An O atom (bonded to 2 Ga and 1 Zn; 2.88 Å from the defect) at interstitial H (charge -1; as H on metal; nearest metals In at 2.1 Å, In at 2.1 Å, Zn at 2.7 Å, Ga at 2.7 Å and In at 2.7 Å) in amorphous InGaZnO4 was studied in HSE06 on r2SCAN geometries (remark: such values missed their lab check; a learned potential made the glass; usually not the lowest form at this charge), where its oxygen-17 quadrupolar coupling C_Q equals 3.90 MHz.